formula	symmetry	functional	remark	result
orthorhombic MgPd4Zn2Ga	No. 65	BEEF-vdW	-	calculated VBM–CBM gap 0.00 eV
cubic W3Au	No. 223	HISS	doubtful	near-Fermi-level density of states (DOS, window half-width ≈ 0.2 eV) 0.599 states/eV per atom